Formula, Space group, Case, Theory, Remark, Result
Ti₆OsSi, Pm-3, -, r2SCAN, -, ρ 6.68 g/cc; energy relative to the most stable decomposition products 94 meV atom⁻¹; energy of cohesion 5.51 eV atom⁻¹; N(E_F) 0.67 per eV per atom
CaMgAl₄C₄, P2/m, "wavelength: 405, thickness: 400, diameter: 20, bias: 0.8, gap: HSE06, bands: semilocal, shift: -0.2", AMSET (on r2SCAN's bands), with an input set by hand, electron mobility in the photodiode 130.7 cm²/Vs; μ_p in the photodiode 49.2 cm²/Vs
Zn2AsI, I-42d, -, r2SCAN+rVV10, -, "largest eigenvalue of κ_lat (r2SCAN, phonon BTE, T = 300 K) 1.39 W/(m·K)"
Te₇S₂, C2, "temperature: 300, bands: hse06, carriers: electrons, doping: 19", phonons at Γ and the response to a field (r2SCAN+rVV10), -, static permittivity entered in the AMSET transport calculation 25.7; effective polar phonon frequency in energy units 13 meV
SnSi, F-43m, -, r2SCAN, -, bulk elastic modulus 64 GPa
In4Te2S, Pnnm, "temperature: 600, bands: hse06, carriers: holes, doping: 19", "AMSET without the carriers' screening of phonons (r2SCAN's bands fitted to HSE06's, with spin-orbit coupling)", -, hole mobility at 600 K (AMSET) 16 cm²/Vs; AMSET hole mobility along the second-best axis at 600 K 17 cm²/Vs; Fröhlich scattering fraction for holes in the impurity-free crystal at 600 K 86 %; polar optical phonon scattering rate of holes in the pure crystal at 600 K 166.8 per ps; μ_p from AMSET at 600 K and 10¹⁹ holes/cm³ 15 cm²/Vs; AMSET electrical conductivity at 600 K for a hole concentration of 10¹⁹ cm⁻³ 24 S/cm
V₂RuSi, Ama2, spin-orbit: if heavy, r2SCAN, -, "ω_ln 27.2 meV; clean-limit λ_L (r2SCAN, SOC-corrected where applicable) 52 nm; ξ_0 (clean limit, r2SCAN + any SOC correction) 970 nm; λ⟨ω²⟩ (r2SCAN, with any SOC correction) 343 meV²"
Sr₆AuAl₇O₁₆, I-42d, -, r2SCAN, -, modulus of rigidity 52 GPa; E 134 GPa
monoclinic KLuW₂O₈, -, -, r2SCAN, -, static dielectric constant κ 13
VW₂Si₆, I4/mmm, -, "r2SCAN, with independent particles", -, imaginary part of the film's refractive index at 365 nm 2.12; film refractive index at 365 nm 4.52
Cs₆HgTl₆Ge₆ (10-11), R-3, -, PBEsol, -, surface formation energy 0.2 J m⁻²
MgHf₂Ir₄Cd, I4₁/amd, -, PBEsol, -, net magnetization 0.0 μB per atom
RbKSi₆As₆, Pm, "bands: hse06, direction: fastest, kelvin: 300, field: 100, length: 50", ensemble Monte Carlo (on r2SCAN's valleys corrected by HSE06), with couplings borrowed from higher states, "peak drift velocity v_p of electrons 1.14 10⁷ cm/s; field strength at which the electron drift velocity rises to 90% of its maximum 61 kV/cm; electron drift velocity at 100 kV/cm 1.14 10⁷ cm/s; mean electron energy ⟨E⟩ (F = 100 kV/cm) 0.141 eV; transient electron drift velocity averaged over the initial 50 nm at 100 kV/cm 1.25 10⁷ cm/s; longitudinal electron mobility (∥ E, Monte Carlo) 300 cm²/Vs"
ThB₁₂ (3 1 1), Fm-3m, -, r2SCAN, -, surface formation energy 2.8 J m⁻²
MgHgCd₂Se₄ (1 1 0), I-42m, -, r2SCAN+rVV10, -, surface formation energy 0.5 J m⁻²
Sc₂IrO₆, P4₂/mnm, -, Boltzmann equation in r2SCAN, without scattering by spins, ratio of maximum to minimum directional lattice thermal conductivity at 300 K from the Boltzmann transport equation with the r2SCAN functional 1.06; minimum principal component of κ_ph(300 K) from the BTE at the r²SCAN level 13.27 W/(m·K); directionally averaged lattice thermal conductivity κ_L at 300 K from the r2SCAN phonon BTE 13.55 W/(m·K)
LiNb₆Ir, Pm-3, -, r2SCAN, -, bulk elastic modulus 182 GPa
AlMoO₄, C2/m, -, "r2SCAN with independent particles and G0W0's gap, at long wavelengths", -, long-wavelength birefringence in the independent-particle approximation 0.469; n(0) (IPA) 2.43
HgZn2Sb3, P21/c, -, phonons at Γ and the response to a field (r2SCAN), -, static permittivity entered in the AMSET transport calculation 30.2; effective polar phonon frequency in energy units 10 meV
Ta₃C, Immm, -, rev-vdW-DF2, -, ρ 15.21 g/cc; energy relative to the most stable decomposition products 178 meV atom⁻¹; N(E_F) 0.62 per eV per atom
wurtzite GaSb, -, -, HSE06 with spin-orbit coupling, -, difference between the direct and fundamental band gaps (HSE06+SOC) 0.00 eV; decrease in the HSE06 bandgap on including SOC 0.26 eV
PaU₃MoRe, P3m1, -, r2SCAN+rVV10, -, ρ 18.61 g/cc; energy relative to the most stable decomposition products 72 meV atom⁻¹; energy of cohesion 6.46 eV atom⁻¹; N(E_F) 0.61 per eV per atom
CsNdCuTe₃, P2₁/m, -, optB86b-vdW, 4f moments left out, net magnetization 0.0 μB per atom
Sr4Bi2Te, I-42d, -, G0W0 from r2SCAN (with r2SCAN's spin-orbit coupling added), -, "calculated direct bandgap E_g,dir (G0W0 with SOC) 1.45 eV; calculated ΔE_g (direct minus fundamental, SOC-corrected G0W0) 0.00 eV"